When Mn₂La₂O₃Se₂ in I4/mmm, No. 139 is calculated with r²SCAN, the net moment is 0.0 μB/atom.
We ran r2SCAN+U on Rb2Co2O5 in R-3m and found that its net moment is 0.0 μB/atom.
We ran optB86b-vdW on LiCsCl₂ in P4/nmm, No. 129 and found that its net moment is 0.0 μB/atom.
When PbMgK₂ in Cmcm, No. 63 is calculated with r²SCAN, the net moment is 0.0 μB/atom.
We ran r²SCAN on Cu₄KAsTe in R3m, No. 160 and found that its net moment is 0.0 μB/atom.
When orthorhombic YFeO3 in Pnma is calculated with PBE, the net moment is 0.0 μB/atom.
When TaMnN₂ in Cmcm, No. 63 is calculated with r²SCAN, the net moment is 0.0 μB/atom.
We ran r²SCAN on Al₂AgLiS₄ in I4̄, No. 82 and found that its net moment is 0.0 μB/atom.
We ran r²SCAN on OsKCs₂O₆ in P1, No. 1 (remark: the magnetic order is undecided) and found that its net moment is 0.1 μB/atom.
When iron(II) niobate in P4₂/mnm, No. 136 is calculated with r²SCAN, the net moment is 0.0 μB/atom.
We ran r²SCAN on ZnMn2F6 in P42/mnm and found that its net moment is 0.0 μB/atom.
We ran PBE on Co₆MnLa₂ in I4₁/amd, No. 141 and found that its net moment is 1.2 μB/atom.
When SrBa₃B₈O₁₆ in P2/c, No. 13 is calculated with r2SCAN+rVV10, the net moment is 0.0 μB/atom.
When rock-salt strontium sulphide in Fm3̄m, No. 225 is calculated with r²SCAN, the net moment is 0.0 μB/atom.
We ran r²SCAN on YRhB4 in Cmmm and found that its net moment is 0.0 μB/atom.
When Ca2AlMoO6 in P21/c is calculated with r2SCAN+U, the net moment is 0.1 μB/atom.